DFT results

| formula | symmetry | case | theory | remark | result |
|---|---|---|---|---|---|
| LuSn2 | Cmcm | (001) facet, 10.6 Å thick film | HSE12 | - | WF 3.98 eV |
| Y3NpH8 | Pm-3m | - | DFT-r2SCAN | not the ground state; doubtful: the cells may be in different spin or electronic states, so their differences needn't come from the stated change | heat of formation -0.74 eV atom⁻¹ |